Computed values

Formula, Space group, Theory, Total magnetic moment per atom [μB/atom]
CuHgSi3P5, C2, HSE06 hybrid DFT, 0.0
RbPtGa6, P4/mmm, r2SCAN meta-GGA, 0.0